Calculated properties

According to BEEF-vdW on rescaled rev-vdW-DF2 geometries, a substitutional C impurity at a lattice site 1.2 Å beneath the (110) surface of Rh (C relaxes off the site) (remark: the same calculation in rev-vdW-DF2 missed its lab check on pure metals) has a substitution energy (C taken from gaseous CH4 minus 2 H2, Rh returned to solid Rh) of 2.45 eV and a segregation energy (from the like site 5.2 Å deep, negative if this site is favored) of -0.87 eV.
At the scalar-relativistic r²SCAN level, an isolated neutral B–C atom pair (lowest electronic state found) shows a highest occupied orbital energy (0.05 Å apart) of -2.90 eV, a highest occupied orbital energy (0.07 Å apart) of -2.80 eV, a highest occupied orbital energy (0.1 Å apart) of -2.68 eV, a highest occupied orbital energy (0.125 Å apart) of -2.54 eV, a highest occupied orbital energy (0.15 Å apart) of -2.12 eV and a highest occupied orbital energy (0.2 Å apart) of -2.53 eV.
At the transition-state theory on optB88-vdW//r²SCAN+rVV10 (no better than guessing on published processes) level, the initial uptake of (cyclopentadienyl)tris(dimethylamido)hafnium after the inhibitor acetylacetone (enol) (100 Pa; a full layer wherever it stays) on clean Ru(0001) compared with amorphous HfO2 with an OH density of 6.7 nm⁻² (precursor at 10 Pa) (remark: r2SCAN+rVV10 missed its lab check on sticking probabilities; first steps on ideal surfaces, not a film's selectivity; one patch of a glass that a learned potential made; this approach missed its lab check on selectivity; uptake on HfO2 is rough) shows a log10 of the uptake rate on Ru(0001) over that on HfO2 (150 °C) of 19.7, a log10 of the uptake rate on Ru(0001) over that on HfO2 (250 °C) of 16.0 and a log10 of the uptake rate on Ru(0001) over that on HfO2 (350 °C) of 13.5.
According to rev-vdW-DF2, the band of the Si-O stretch of OH bonded to Si (mixed with the motion of the slab's own bonds; bend of OH bonded to Si; 3 modes per cell) at the reacting site after the step Hf-O-H* + HfCl4 → Hf-O-HfCl3* + HCl (earlier: HfCl4 binds at O-H and loses Cl as HCl, then H2O replaces the grafted group's Cl with OH, releasing HCl (three times)) on α-cristobalite SiO2(101) with 4.9 single silanols per nm² (1.6 nm² cell) (remark: not checked against measurements; the product may have lower forms) has an infrared intensity (per cell, field normal to the surface) of 26 km/mol.
At the rev-vdW-DF2 level, an ordered monolayer of the phosphonic acid C11H25O3P (R-PO(OH)2 → RPO3H* + ½ H2, R = undecyl) on clean Co(0001) single-crystal surface (remark: not checked against measurements; a small difference, which magnifies errors) shows a reaction energy per added molecule (on going from 3.17 to 3.81 per nm², negative if favourable) of -2.4 eV and a reaction energy per added molecule (on going from 3.81 to 4.76 per nm², negative if favourable) of -3.0 eV.
At the scalar-relativistic ωB97M-V level, an isolated pair of neutral K and Se atoms (lowest electronic state found, relative to the separate atoms) (remark: not checked against measurements) shows an interaction energy (0.5 Å apart) of 1217.2 eV, an interaction energy (0.6 Å apart) of 678.0 eV, an interaction energy (0.7 Å apart) of 415.0 eV, an interaction energy (0.8 Å apart) of 270.4 eV, an interaction energy (0.9 Å apart) of 180.2 eV and an interaction energy (1 Å apart) of 120.2 eV.
At the HSE06-D3(BJ)//r²SCAN+rVV10 level, the reaction CH4(g) + H* → CH3* + H2(g) (exchange with a surface group; the two bonds swap partners) at a surface Si atom at a step's edge on stepped H-terminated 4H-SiC(000-1) surface with bilayer-high steps (2.62 nm² cell) (remark: not checked against measurements) shows an adsorption energy before reaction (negative if bound) of -0.19 eV, a reaction energy (from the separated reactants to the separated products) of 0.37 eV, a reaction energy (from the separated reactants to the adsorbed products, before desorption) of 0.31 eV and a desorption energy of the gaseous product of 0.07 eV.
At the r²SCAN+rVV10 level, monoclinic (P21/c) ZrO2 with Gd on 12.5% of the cation sites, Ge on 6.25% of the cation sites and compensating vacancies on 3.12% of the O sites (stress-free, one quasi-random Zr26Gd4Ge2O62 cell) (remark: not checked against measurements; the polar phase is strongly distorted) shows an energy relative to the polar Pca21 phase of 10.5 meV per formula unit.
At the harmonic transition-state theory on RPBE//rev-vdW-DF2 level, the reaction Ru(C6H6)* + O* → Ru(cyclo[CCHCHCHCHCH])* + OH* on Ru(10-11) shows a log10 of the forward rate constant in s⁻¹ (200 °C, per site at unit coverages) of -0.9, a log10 of the forward rate constant in s⁻¹ (300 °C, per site at unit coverages) of 1.7, a log10 of the forward rate constant in s⁻¹ (400 °C, per site at unit coverages) of 3.5 and a log10 of the backward rate constant in s⁻¹ (300 °C, per site at unit coverages) of 4.0.
At the r²SCAN on HSE06 geometries level, a Ga vacancy next to an O substitutional on N (V_Ga–O_N) in wurtzite gallium mononitride (charge -1, spin 1/2, about C1 symmetry, nucleus: O with 3 Ga at 1.89 to 1.90 Å, part of the defect, 3.63 Å from the atom with the most spin) shows a quadrupole coupling eQVzz/h of ¹⁷O of 5.84 MHz and a net spin on the atom (in its Voronoi cell) of 0.001 electrons.
At the LAK on r²SCAN geometries level, an O atom (bonded to 1 In, 2 Ga and 1 Zn; 2.89 Å from the defect) at interstitial H (charge -1; as H on metal; nearest metals Zn at 1.7 Å, In at 1.9 Å, Zn at 2.6 Å, Ga at 2.8 Å and Ga at 3.0 Å) in InGaZnO4 quenched into the amorphous state at 270 K ps⁻¹ (remark: such values missed their lab check; a learned potential made the glass; usually not the lowest form at this charge) shows a quadrupole coupling C_Q of ¹⁷O of -1.86 MHz.
According to RPBE//rev-vdW-DF2, the step c-[CH(O)CH2CH2CHCHCH](ad) → chd(ad) + O(ad) on the (110) facet of W (chd: 1,3-cyclohexadiene) (remark: not checked against measurements) has a reaction energy (each species adsorbed separately) of -1.36 eV.
According to RPBE//r²SCAN+rVV10, the removal of one surface atom as SiH2(g) on Si(110) bearing one H per top Si atom, following adsorption of 3.2 H per nm² (1.25 nm² cell) (remark: not checked against measurements; a rebuilt layer, which a real surface needn't reach; an upper bound) has a removal energy (at the easiest site found, with any ligands taken from the surface) of 2.38 eV.
According to RPBE on r²SCAN geometries, In substituting for Ta in amorphous Ta50Si20N30 (mean over sites) (remark: not checked against measurements; a learned potential made the glass; some hops differ from the host atom's; sites were chosen for an easy hop of the host's atom) has a binding energy to a neighbouring Ta vacancy (positive if they attract) of 0.69 eV.
According to B2GP-PLYP-D3(BJ)//ωB97X-D3(BJ), dissociative electron ionisation of an isolated CHF2CF2 molecule into C2HF3⁺, atomic fluorine and 2 outgoing electrons (parent molecule: 1,1,2,2-tetrafluoroethyl radical) (remark: not checked against measurements) has a thermochemical threshold energy at 0 K of 12.43 eV.
According to ωB97M-V//r²SCAN+rVV10, bis(dimethylamino)dimethylsilane adsorbed on AlN(0001) with three NH2 and one NH3 per four surface Al atoms (1.00 nm² cell) (remark: not checked against measurements; the polar slab has an unscreened field) has a molecular adsorption energy (negative if bound) of -0.68 eV.